First-principles data

Task: estimate the HSE06 hybrid DFT result for Cr on Al's site in Ga7AlAs8 [F-43m] (an ordered alloy) (remark: spin-orbit coupling matters here, and is left out; less sure for a partly filled d or f shell; this method missed its lab check).
Answer: (+/0) CTL above the VBM 0.14 eV, (+/0) CTL below the CBM 1.34 eV, (0/-) CTL above the VBM 0.66 eV and (0/-) CTL below the CBM 0.83 eV